Within DFT-PBE, MnV2N3 (R-3m) is found to have a volume of 8 Å³ per atom.